Calculated properties

r2SCAN run on BaSrPt2Sb6 (space group Amm2) (remark: doubtful: it includes the strain energy of another functional's geometry) finished: energy of mixing from BaPtSb3 and SrPtSb3 in the I4mm structure = 2.338 meV/atom